compound; case; method; remark; X-ray absorption cross-section σ at O K-edge peak 1 of 3 [Mb]; O K-edge XAS intensity at the top of peak 2 of 3 (as a cross section) [Mb]; O K-edge absorption cross section at the 3rd of 3 peaks [Mb]
amorphous Ga2O3; O atom (neighbours Ga at 1.83 Å (which has 4 O), Ga at 1.87 Å (4 O), Ga at 1.92 Å (5 O)), defect-free, quenched sample 2, 1 eV broadening, energy scale calibrated to ZnO's measured peak; r2SCAN with half a core hole; "not checked against measurements; a learned potential made the glass"; 1.00; 1.05; 0.94
amorphous In2O3 (a-In2O3); "O atom (of a hydroxyl; neighbours In at 2.20 Å (which has 5 O), In at 2.21 Å (5 O), In at 2.62 Å (6 O); H at 0.995 Å; 1.0 Å from the defect) at interstitial H (charge +1; as a hydroxyl; nearest metals In at 2.6 Å, In at 2.7 Å, In at 2.8 Å, In at 2.9 Å and In at 3.1 Å), 1 eV broadening, energy scale calibrated to ZnO's measured peak"; r2SCAN with a full core hole; "not checked against measurements; a learned potential made the glass"; 0.73; 1.25; 0.37